First-principles data

GGA-PBEsol gives a neutral C vacancy in YNi2B2C (space group I4/mmm) (30-atom cell, from the pure elements) a formation energy E$_f$ of 0.75 eV.
GGA-PBEsol predicts that CaIrIn$_2$(010) (space group Cmcm, No. 63) (10.4 Å slab) has a surface energy of 0.80 J/m².